1. boron arsenide (BAs) [F-43m, cubic], APB on (112), two-boundary supercell (inequivalent boundaries), periodic length 30 Å: DFT (r2SCAN) (remark: not checked against measurements) valence band edge relative to the perfect crystal's 0.136 eV, conduction band edge relative to the perfect crystal's -0.444 eV